Calculated properties

1. thermal ALD of ScSi on Sc/Si-terminated ScSi(010) (axes c < a < b) from Sc(MeCp)3, then SiH3N(CH3)2, doses: 10 Pa for 2 s then 100 Pa for 10 s, with 5 s purges: a mean-field microkinetic model on RPBE//rev-vdW-DF2 (worse than guessing on published processes) (remark: this model missed its lab check; the model has no silicide that is richer in Si; growth from the precursor alone may be false; the precursor already loosens a ligand as it lands; the model has no sink for the precursor's carbon, so any that stays limits growth; no growth of ScSi, with solid SiC favoured; that may be false, as this functional puts deposition too far uphill) net Sc loading per cycle at T = 300 °C 0.00 atoms/nm², net Sc loading per cycle at T = 400 °C 0.00 atoms/nm²